Simulation summary

Task: estimate the r²SCAN result for Ba8Ta7ReO16N8 (P4mm).
Answer: magnetic moment per atom 0.00 μ_B/atom

Q: What does r²SCAN give for CrPt₅ (Cmmm, no. 65)?
A: The magnetic moment per atom is 0.00 μ_B/atom.

Task: estimate the r²SCAN result for AlGeTe (R3̄m, no. 166).
Answer: magnetic moment per atom 0.00 μ_B/atom

Task: estimate the GGA-PBEsol result for Cu₈Ga₇SbO₁₆ (C2/m, no. 12).
Answer: magnetic moment per atom 0.00 μ_B/atom

Q: What does r2SCAN+rVV10 give for Sc₃MgIn (I4mm, no. 107)?
A: The magnetic moment per atom is 0.20 μ_B/atom.

Q: What does r²SCAN give for Ti₂S₃ (titanium(III) sulfide) (C2/m, no. 12)?
A: The magnetic moment per atom is 0.00 μ_B/atom.

Q: What does r2SCANh give for Y₈Sc₁₈GaN₂₇ (P3m1, no. 156)?
A: The magnetic moment per atom is 0.00 μ_B/atom.

Task: estimate the r2SCAN+rVV10 result for BiZr4Te3 (P-6m2).
Answer: magnetic moment per atom 0.00 μ_B/atom

Task: estimate the r2SCAN+rVV10 result for Ni₅AsSe₂ (I4/mmm, no. 139) (remark: the magnetic order is undecided).
Answer: magnetic moment per atom 0.11 μ_B/atom

Task: estimate the r2SCAN+rVV10 result for ordered Sr₀.₇₅Ca₀.₂₅S (Cmmm, no. 65).
Answer: magnetic moment per atom 0.00 μ_B/atom

Task: estimate the r²SCAN result for CeRu₂CP (Cmcm, no. 63) (remark: the magnetic order is undecided).
Answer: magnetic moment per atom 0.00 μ_B/atom

Q: What does r²SCAN give for Cu₇Ge (P2₁/m, no. 11)?
A: The magnetic moment per atom is 0.00 μ_B/atom.

Q: What does r²SCAN give for LaFeAsO (P4/nmm)?
A: The magnetic moment per atom is 0.00 μ_B/atom.

Task: estimate the optB86b-vdW result for Ba₂HgO₂Cl₂ (C2/m, no. 12).
Answer: magnetic moment per atom 0.00 μ_B/atom

Q: What does r2SCAN+rVV10 give for Sc6In2N (Fm-3m) (remark: the magnetic order is undecided)?
A: The magnetic moment per atom is 0.24 μ_B/atom.

Task: estimate the r²SCAN result for CaNb₄O₁₁ (P6₃22, no. 182).
Answer: magnetic moment per atom 0.00 μ_B/atom